## Ge1 In4 S3 (I4/mmm, tetragonal), (100) face, 11.2 Å thick
HSE06 hybrid DFT results
remark: doubtful: it includes the strain energy of another functional's geometry
surface formation energy: 0.26 J/m^2

## Al1 C1 Zr2 (R-3m, rhombohedral), (11-20) face, 8.2 Å thick
DFT-LDA results
remark: doubtful: it includes the strain energy of another functional's geometry
surface formation energy: 2.37 J/m^2

## Ge1 La1 N1 Ru2 (Cmcm, orthorhombic), (100) face, 7.9 Å thick
PET-MAD-S 1.6 (machine-learned potential) results
surface formation energy: 1.72 J/m^2

## SrMg3SnN4 (Cm), (010) surface, 5.2 Å film
DFT (PBEsol) results
surface formation energy: 1.63 J/m^2

## In1 Mg3 Zn2 (P4/mmm, tetragonal), (110) face, 4.6 Å thick
LDA (VWN) results
remark: doubtful: it includes the strain energy of another functional's geometry
surface formation energy: 0.82 J/m^2

## Ba1 F6 Si1 (Fm-3m, cubic), (110) face, 6.0 Å thick
HSE06 hybrid DFT results
surface formation energy: 0.45 J/m^2

## Ag2 Ba1 Hf1 Se4 (I222, orthorhombic), (001) face, 8.5 Å thick
r2SCAN meta-GGA results
surface formation energy: 0.24 J/m^2

## Fe2 O7 P2 (C2/m, monoclinic), (010) face, 4.0 Å thick
r2SCAN+rVV10 results
surface formation energy: 0.89 J/m^2

## Mo1 Nb2 W1 (Fm-3m, cubic), (110) face, 9.0 Å thick
DFT-LDA results
remark: doubtful: it includes the strain energy of another functional's geometry
surface formation energy: 3.14 J/m^2

## Cd3 Mg2 S4 Te1 (R3m, rhombohedral), (11-20) face, 4.2 Å thick
r2SCAN+rVV10 results
surface formation energy: 0.46 J/m^2

## Cr1 N1 Ta1 (P31m, trigonal), (10-10) face, 13.1 Å thick
r2SCAN+rVV10 results
remark: doubtful: it includes the strain energy of another functional's geometry
surface formation energy: 2.60 J/m^2

## Al2 C1 (P-3m1, trigonal), (11-20) face, 7.7 Å thick
r2SCAN meta-GGA results
surface formation energy: 2.01 J/m^2

## Hf1 Nb2 Sb1 (Cmcm, orthorhombic), (001) face, 7.1 Å thick
AM05 results
remark: doubtful: it includes the strain energy of another functional's geometry
surface formation energy: 2.07 J/m^2

## Al3 Cu1 Ru1 (I4mm, tetragonal), (110) face, 6.6 Å thick
r2SCAN meta-GGA results
surface formation energy: 1.38 J/m^2

## Cd2 Hg2 S1 Te3 (R3m, rhombohedral), (11-20) face, 11.2 Å thick
PBEsol+D3(BJ) results
remark: doubtful: it includes the strain energy of another functional's geometry
surface formation energy: 0.46 J/m^2

## Mo6 V1 (R-3m, rhombohedral), (0001) face, 6.3 Å thick
SevenNet-l3i5 (machine-learned potential) results
surface formation energy: 3.00 J/m^2

## Ag5 Pd1 (Cmmm, orthorhombic), (100) face, 4.0 Å thick
vdW-DF2 results
remark: doubtful: it includes the strain energy of another functional's geometry
surface formation energy: 0.64 J/m^2

## α-HoSF, (100) face, 5.6 Å thick
r2SCAN meta-GGA results
remark: doubtful: the cell isn't fully relaxed
surface formation energy: 0.19 J/m^2

## orthorhombic ZnGeN<sub>2</sub>, (010) face, 16.0 Å thick
DFT (PBEsol) results
surface formation energy: 1.83 J/m^2

## VCo3 (Pm-3m), (311) surface, 5.2 Å film
MACE-MPA-0 (machine-learned potential) results
surface formation energy: 2.92 J/m^2

## Y2Ni6B (Fm-3m), (111) surface, 13.4 Å film
r2SCAN meta-GGA results
surface formation energy: 1.38 J/m^2

## Ag1 In1 Sn1 (F-43m, cubic), (110) face, 9.3 Å thick
r2SCAN meta-GGA results
surface formation energy: 0.51 J/m^2

## Al2PAs (Pmn21), (100) surface, 7.9 Å film
DFT-LDA results
remark: doubtful: it includes the strain energy of another functional's geometry
surface formation energy: 0.88 J/m^2

## Co4 Cu1 (I4/m, tetragonal), (100) face, 8.2 Å thick
DFT (PBEsol) results
surface formation energy: 2.85 J/m^2

## YSc2Al6 (P6/mmm), (10-10) surface, 20.1 Å film
PET-OMat-S (machine-learned potential) results
surface formation energy: 1.14 J/m^2

## A15 Fe (Pm-3n), (001) surface, 5.0 Å film
EAM (force field) results
surface formation energy: 2.20 J/m^2
lab value: Fe (α (bcc), Im-3m): mean surface energy 2.2 J/m²

## Ag2 Ba4 O1 (P2<sub>1</sub>/m, monoclinic), (100) face, 14.6 Å thick
SevenNet-0 (machine-learned potential) results
surface formation energy: 0.15 J/m^2

## B1 Ga3 N3 P1 (P3m1, trigonal), (11-20) face, 4.8 Å thick
vdW-DF2 results
remark: doubtful: it includes the strain energy of another functional's geometry
surface formation energy: 1.32 J/m^2

## CaZnOS (P63mc), (11-20) surface, 7.5 Å film
DFT-LDA results
remark: doubtful: it includes the strain energy of another functional's geometry
surface formation energy: 0.90 J/m^2

## Rh2In3 (P-3m1), (0001) surface, 16.4 Å film
DFT (PBEsol) results
surface formation energy: 1.05 J/m^2

## delta-Pd<sub>2</sub>Al<sub>3</sub> (P-3m1, trigonal), (11-20) face, 8.4 Å thick
HSE06 hybrid DFT results
remark: doubtful: it includes the strain energy of another functional's geometry
surface formation energy: 1.50 J/m^2

## Mg1 Rh1 Y1 (Pnma, orthorhombic), (010) face, 8.1 Å thick
DFT (PBEsol) results
surface formation energy: 1.30 J/m^2